Calculated properties

CuNiO$_{2}$ (Pmmm), superlattice with 3/3 periodicity by DFT-r2SCAN → average nearest-neighbor distance around Ni (CN = 4) 1.871 angstrom
YNiPtB$_{2}$C (Cmmm), superlattice with 2/2 periodicity by DFT-r2SCAN → average nearest-neighbor distance around Ni (CN = 4) 2.117 angstrom